Compound, System, Method, Remark, Result
hydroxylated SrO-terminated (001) surface of tetragonal SrTiO3 with 3.3 Sr–Sr bridging OH/nm² and 3.3 lattice OH/nm², "etch step *Ti + *OH + HF(g) + NH3(g) → *Ti-F + H2O(g) + NH3(g) (HF turning OH into H2O, with NH3 as the proton's relay, with its F going to Ti), cell area 1.21 nm²", RPBE//r2SCAN+rVV10, "not checked against measurements; the surface is metastable, as it has a lower form", "co-adsorption energy of both molecules before reaction (negative if bound) -0.71 eV; ΔE_rxn (separated reactants → separated products) -0.11 eV; energy of the separated products relative to the separated reactants, at the most favourable site found -0.55 eV; reaction energy from the separated reactants to the adsorbed products, before desorption -0.77 eV"
(101) face of α-cristobalite (SiO2) bearing 4.9 single silanols (≡Si–OH) per square nanometre, "reaction O-H* + SiCl4 + MeNH2 → O-SiCl3* + MeNH2·HCl (first ligand exchange), simulation cell of area 1.63 nm²", rev-vdW-DF2//r2SCAN+rVV10, not checked against measurements, "co-adsorption energy of both molecules before reaction, negative if bound -1.30 eV; ΔE_rxn (separated reactants → separated products) -0.82 eV; final-state energy with the by-product desorbed, referenced to the isolated reactants (best site found) -1.04 eV; reaction energy from isolated reactants to adsorbed products (before desorption) -2.33 eV; volatile by-product desorption energy 1.51 eV"
β-Si3N4(0001) with 6.0 NH2 and 6.0 NH per nm², "reaction N-Ti(NMe2)3* + NH3 + NH3 → N-Ti(NH2)(NMe2)2* + HNMe2 + NH3 (co-reactant's ligand exchange; following N-H* + Ti(NMe2)4 → N-Ti(NMe2)3* + HNMe2; the grafted Ti is bonded to one NH of the surface), 1.50 nm² cell", HSE06-D3(BJ)//r2SCAN+rVV10 with a CCSD(T) cluster correction, not checked against measurements, "co-adsorption energy of both molecules before reaction, negative if bound -0.68 eV; ΔE_rxn (separated reactants → separated products) 0.11 eV; reaction energy from isolated reactants to adsorbed products (before desorption) -0.30 eV; product desorption energy, both gaseous products 0.41 eV"
"Si(110), with one H on each top Si atom", "etch step (*Si)(*SiH)SiF2 + HF(g) + HF(g) → (*Si)SiF3 + *SiH2 + HF(g) (HF breaking the Si-Si chain bond, with a second HF as the proton's relay; once the site has reacted with 1 HF), 1.25 nm² cell", RPBE//r2SCAN+rVV10, not checked against measurements, co-adsorption energy of the two reactant molecules (negative if bound) -0.27 eV; ΔE on going from isolated reactants to isolated products at the preferred site among those tested -0.19 eV
(111) surface of germanium with every outermost atom terminated by a single hydrogen atom, "etch step (*Ge)SiCl3 + HF(g) + H2O(g) → *GeH + H2O(g) + SiCl3F(g) (HF breaking the last Si-Ge back bond, with H2O as the proton's relay), in-plane cell area of 1.25 nm²", HSE06-D3(BJ)//r2SCAN+rVV10 with a ωB97M-V cluster correction, not checked against measurements, co-adsorption energy of the two reactant molecules (negative if bound) -0.71 eV; ΔE (separated reactants → separated products) -0.71 eV; reaction energy from separated reactants to adsorbed products -1.18 eV; ΔE_des for removal of both gas-phase products 0.46 eV
"fluorinated wurtzite ZnO(0001), with 5.6 bridging F per nm²", "etch step *ZnF + *O + HF(g) + H2O(g) → *ZnF-F + *O-H + H2O(g), where F is shared with Zn and Zn (HF splitting its H-F bond over ZnF and O, with H2O as the proton's relay), at a site with one O that starts bonded to Zn at 1.94, Zn at 2.01, Zn at 2.04 and Zn at 2.05 Å, 1.08 nm² cell", RPBE//r2SCAN+rVV10, not checked against measurements; the polar slab has an unscreened field, co-adsorption energy of the two reactant molecules (negative if bound) -1.17 eV; ΔE (separated reactants → separated products) -0.23 eV; reaction energy from separated reactants to adsorbed products -0.58 eV; desorption energy E_des of the volatile product 0.35 eV
Si0.5Ge0.5(100)-2×1 with one H saturating the dangling bond of each dimer atom, "etch step (*Ge)(*Si)Si(OH)2 + H2O(g) + H2O(g) → (*Si)Si(OH)3 + *GeH + H2O(g) (H2O breaking the Si-Ge back bond, with a second H2O as the proton's relay; once the site has reacted with 1 H2O), at the Si whose 2.40 Å bond ruptures, initially bound to O at 1.64 and 1.65 Å, Si at 2.36 Å and Ge at 2.40 Å, lateral cell area 1.22 nm²", rev-vdW-DF2//r2SCAN+rVV10, not checked against measurements; one random arrangement of the alloy, co-adsorption energy of the two reactant molecules (negative if bound) -1.04 eV; ΔE (separated reactants → separated products) -0.52 eV; reaction energy from separated reactants to adsorbed products -0.82 eV; desorption energy E_des of the volatile product 0.30 eV
"fluorinated anatase TiO2(101), with 5.2 terminal F and 5.2 bridging F per nm²", "etch step *TiF2 + *O + HF(g) + H2O(g) → *TiF2-F + *O-H + H2O(g), where F is shared with Ti (HF splitting its H-F bond over TiF2 and O, with H2O as the proton's relay), cell area 1.16 nm²", HSE06-D3(BJ)//r2SCAN+rVV10, not checked against measurements, co-adsorption energy of both molecules before reaction (negative if bound) -0.67 eV; ΔE_rxn (separated reactants → separated products) 0.75 eV